Simulation summary

formula & space group & case & method & remark & result & observed \\
\hline
NbCu3Al & Cmcm & - & optB88-vdW & - & electronic density of states near the Fermi level (within about 0.2 eV) 0.471 states/eV per atom & - \\
ordered Mg0.5Cd0.5Te & P-4m2 & - & DFT (LDA) & - & average electron effective mass 0.12 m_0 & - \\
NiNb & Pm-3m & - & DFT-PBEsol & - & mean atomic volume 14 Å³/atom & - \\
Mg2Be2ZnTe5 & R3m & - & PET-MAD-S 1.6 (machine-learned potential) & - & min. optical phonon freq. at Γ (imag. as negative) -59.06 cm^-1 & - \\
TaTi2S2Se4 & Cm & (001) plane strained biaxially by -1.5% & r2SCAN+rVV10+SOC & - & calculated VBM–CBM gap 0.0 eV & - \\
Cu2CdSiS4 & Ama2 & - & r2SCAN+SOC & doubtful: it includes the strain energy of another functional's geometry & energy difference ΔE with respect to the I-42m ordered configuration 160.1 meV per atom & - \\
RbMgLiTe2 & I-4m2 & - & DFT-PBEsol & - & hole conductivity effective mass (directional harmonic mean) 0.753 m_0 & - \\
TeAsI & C2 & - & revPBE0 & - & calculated VBM–CBM gap 1.7 eV & - \\
CsAcS2 & P63/mmc & - & DFT-HSE06 & - & elastic modulus C33 56.15 GPa; elastic modulus C44 15.48 GPa; ν (Hill average) 0.272; polycrystalline longitudinal sound velocity 3.458 km/s; transverse sound velocity vt of the polycrystalline aggregate 1.934 km/s; θD from elastic constants 196.1 K & - \\
InGeSb & Cm & - & PET-OMat-S (machine-learned potential) & - & B0 41 GPa & - \\
CsGaCl3 & Pm-3m & - & optB86b-vdW & - & electronic density of states near the Fermi level (within about 0.2 eV) 0.178 states/eV per atom & - \\
Zr3CrAl3Si2 & P-62m & - & DFT-r2SCAN & - & heat of formation -0.6 eV atom⁻¹ & - \\
ZnPbP2 & Aem2 & - & PET-OMat-S (machine-learned potential) & - & min. optical phonon freq. at Γ (imag. as negative) 42.38 cm^-1 & - \\
Zn5HgS4Se2 & P3m1 & - & Stillinger-Weber (force field) & - & elastic modulus C44 27.14 GPa; ν (Hill average) 0.338; polycrystalline longitudinal sound velocity 4.821 km/s; transverse sound velocity vt of the polycrystalline aggregate 2.385 km/s; θD from elastic constants 285.9 K & - \\
LaYScGaC & Pmmm & - & DFT-r2SCAN & - & maximum first-shell Sc–neighbour separation r_max 2.270 Å & - \\
rock salt mercuric selenide & - & initially in the B1 phase & optB88-vdW & - & electronic density of states near the Fermi level (within about 0.2 eV) 0.581 states/eV per atom; average Fermi velocity 5.776 10⁵ m/s & - \\
CTe2 (carbon ditelluride) & Cmce & - & r2SCAN+D3(BJ) & - & mean atomic volume 34 Å³/atom & - \\
OsS2Br12 & C2/m & at 0.5 GPa & r2SCAN+rVV10 & - & mean atomic volume 30 Å³/atom & - \\
CsRbNiI5 & Imm2 & - & optPBE-vdW & - & magnetic moment 0.1 μB per atom & - \\
Rh3Co4Ag & Pmm2 & - & DFT-PBEsol & - & electronic density of states near the Fermi level (within about 0.2 eV) 1.211 states/eV per atom; spin polarization near the Fermi level -27.67 %; highest spin moment of any atom 1.798 Bohr magnetons & - \\
ordered GaP0.4As0.4Sb0.2 & C2 & - & DFT-r2SCAN & - & average electron effective mass 0.07 m_0 & - \\
Ta3Sb4 & I4/mmm & - & vdW-DF2 & - & electronic density of states near the Fermi level (within about 0.2 eV) 0.452 states/eV per atom & - \\
K2SiAsP & Ima2 & -1.6% [001] uniaxial strain & r2SCAN50 & - & calculated VBM–CBM gap 4.0 eV & - \\
ordered Al0.8Ga0.2N & I-4m2 & - & OFR2 & doubtful & hole conductivity effective mass (directional harmonic mean) 0.692 m_0 & - \\
ordered BaMo0.5W0.5O4 & I-4 & - & B1WC & - & calculated smallest direct gap 5.781 eV & - \\
Kr (krypton) & Im-3m & - & DD-r2SCANH & - & calculated smallest direct gap 12.18 eV & Kr (solid, Fm-3m): band gap 11.7 eV \\
InGaSe2 & Fd-3m & - & DFT-PBEsol & - & heat of formation -0.4 eV atom⁻¹ & - \\
Ta3Ti3Ir2 & R32 & - & MACE-MPA-0 (machine-learned potential) & - & elastic modulus C44 52.06 GPa; ν (Hill average) 0.385; polycrystalline longitudinal sound velocity 4.515 km/s; transverse sound velocity vt of the polycrystalline aggregate 1.956 km/s; θD from elastic constants 259.3 K & - \\
Heusler Co2MnGa & Fm-3m & - & DFT-PBEsol & - & B0 222 GPa & - \\
PbGe7SeTe7 & Cm & -3% [100] uniaxial strain & DFT-PBEsol & - & average electron effective mass 0.17 m_0 & - \\
HfMoCo2Si4 & Pmmm & - & DFT-HSE06 & - & θD from elastic constants 311.9 K & - \\
B1 cadmium selenide & - & shear strain of +5.4% between the [110] and [001] directions & WC & - & calculated VBM–CBM gap 0.0 eV & unstrained CdSe (phase not stated): band gap 1.74 eV (bulk material) \\